formula & space group & functional & permittivity at 633 nm (ε1) & permittivity at 633 nm (ε2) \\
\hline
IrNb$_{8}$ & I4/mmm & r²SCAN & -12 & 30 \\
CaCuGe & P63/mmc & r²SCAN & 0.53 & 15 \\
PtNi$_{2}$Ge & Cmcm & r²SCAN & -4.5 & 19 \\
Al$_{2}$MgCa$_{2}$ & Immm & r²SCAN & -11 & 11 \\
Ag2TeSe4 & Pbam & r2SCAN+rVV10 & 0.27 & 13 \\
SrRhPdSn$_{2}$ intermetallic & I$\bar{4}$m2 & r²SCAN & -2.3 & 8.0 \\
NaCl-type NpTe & - & r2SCAN+rVV10 & -0.45 & 8.3 \\
Zn$_{4}$Pd$_{2}$Ir & I4/mmm & r²SCAN & -0.69 & 15 \\
Au$_{4}$CaBa & P6/mmm & r²SCAN & -1.1 & 13 \\
Pr$_{7}$Li$_{8}$Ge$_{10}$ & Cmmm & r²SCAN & 8.3 & 18 \\
InAuHf$_{4}$N$_{2}$ & P$\bar{6}$m2 & r²SCAN & -4.4 & 23 \\
GaCaSr & Pnma & r²SCAN & -8.3 & 8.1 \\